First-principles data

NiCo(10-10) surface (No. 166), 3.5 Å thick film
functional: AM05
remark: doubtful: it includes the strain energy of another functional's geometry
surface formation energy: 3.2 J/m^2

ZnHgO<sub>2</sub>(11-20) surface (No. 156), 6.8 Å thick film
functional: DFT (PBEsol)
remark: doubtful: it includes the strain energy of another functional's geometry
surface formation energy: 0.4 J/m^2